DFT results

compound	symmetry	case	method	result
La2Pd5Ge2	No. 123	neutral vacancy on the lanthanum sublattice (12-fold site), calculated in a cell of 36 atoms	r2SCAN+SOC	density of electronic states g(E) within roughly 0.4 eV on either side of the Fermi level 0.509 states/eV per atom
HfTaSSe3	No. 156	neutral vacancy on the sulfur sublattice, calculated in a cell of 24 atoms	r2SCAN meta-GGA	density of electronic states g(E) within roughly 0.4 eV on either side of the Fermi level 0.276 states/eV per atom
spinel FeV2O4	-	gold substituting for iron, 1 out of 4	DFT-LDA	density of electronic states g(E) within roughly 0.4 eV on either side of the Fermi level 0.804 states/eV per atom; spin polarisation in the vicinity of the Fermi level 70.43 %; total magnetic moment per cell 1.956 μB; maximum local spin moment 3.309 μB
Ti2AlSn	P4/mmm	neutral Al interstitial, 32-atom cell	r2SCAN meta-GGA	density of electronic states g(E) within roughly 0.4 eV on either side of the Fermi level 0.668 states/eV per atom
VNi3Se4	No. 215	neutral vacancy on the selenium sublattice, calculated in a cell of 32 atoms	OFR2	density of electronic states g(E) within roughly 0.4 eV on either side of the Fermi level 0.792 states/eV per atom
CaMgIn	No. 62	-	SCAN+rVV10	density of electronic states g(E) within roughly 0.4 eV on either side of the Fermi level 0.588 states/eV per atom
BC2V6	No. 148	-	DFT-LDA	density of electronic states g(E) within roughly 0.4 eV on either side of the Fermi level 0.772 states/eV per atom
VIr2	No. 141	-	v2-sregTM	density of electronic states g(E) within roughly 0.4 eV on either side of the Fermi level 0.789 states/eV per atom; spin polarisation in the vicinity of the Fermi level 16.91 %; maximum local spin moment 0.365 μB
CaY3Pt8	No. 156	neutral antisite yttrium on the platinum sublattice (site 4 of 4), calculated in a cell of 36 atoms	HSE06 hybrid DFT	density of electronic states g(E) within roughly 0.4 eV on either side of the Fermi level 0.433 states/eV per atom
Sr4Ir4Ga2SiGe	No. 107	-	DFT (PBEsol)	density of electronic states g(E) within roughly 0.4 eV on either side of the Fermi level 0.478 states/eV per atom; alloy formation enthalpy from the P4mm parent compounds Sr2Ir2GaGe and Sr2Ir2GaSi -0.976 meV per atom
Nb3Te4	No. 176	-	WC	density of electronic states g(E) within roughly 0.4 eV on either side of the Fermi level 0.490 states/eV per atom
B2 PdAl	Pm-3m	V substituting for Al, 1 in 16	HSE06 hybrid DFT	density of electronic states g(E) within roughly 0.4 eV on either side of the Fermi level 0.297 states/eV per atom; spin polarisation in the vicinity of the Fermi level 8.56 %; total magnetic moment per cell 3.505 μB; maximum local spin moment 2.706 μB